r2SCAN predicts that GaNbO₃ in P2₁/m, monoclinic has a mass per unit volume of 4.29 g cm⁻³, a decomposition energy ΔEd (compound minus competing phases) of 169 meV per atom, a cohesive energy per atom of 5.77 eV per atom and a Fermi-level density of states of 0.08 per eV per atom. r2SCAN predicts that perovskite NaOsO₃ has a cell volume per atom of 10.8 Å^3/atom. r2SCAN gives FeIr₂B in P6₃/mmc, hexagonal a B0 of 273 GPa. PBEsol gives Mg₂TiVN₄ in I-4m2, tetragonal a mass per unit volume of 4.57 g cm⁻³, a decomposition energy ΔEd (compound minus competing phases) of 81 meV per atom and a Fermi-level density of states of 0.41 per eV per atom.